Ca1 In2 Pd1 (space group Cmcm) / DFT (r2SCAN) / computed electronic band gap 0.0 eV